Calculated properties

compound & case & functional & remark & result \\
\hline
clean Ge(001)-(2×1) surface & band of the wag of SiH2 bonded to C and Ge (mixed with the rock of CH3 bonded to Si; Si-C stretch of CH3 bonded to Si; one mode per cell) at the reacting site after the step SiH3CH3(g) → SiH2CH3* + H* (at the two atoms of one dimer (bare Ge and bare Ge)), cell area 2.6 nm² & rev-vdW-DF2 & not checked against measurements; the product may have lower forms & infrared intensity I_⊥ (per cell, field perpendicular to the surface plane) 8.6 km/mol \\
Al(CH3)Cl–Br bond-breaking step Al(CH3)BrCl* → Al(CH3)Cl* + Br* on Al-terminated D023-ZrAl3(110) & - & RPBE//rev-vdW-DF2 & this method puts whole depositions too far uphill & reaction energy with each species adsorbed separately -0.13 eV \\